Simulation summary

Task: estimate the PBEsol result for Ca₂Co₃Cu [R-3m].
Answer: volume 15.1 Å³/atom

Task: estimate the PBEsol result for Ba4SrO5 [I4/m].
Answer: volume 19.9 Å³/atom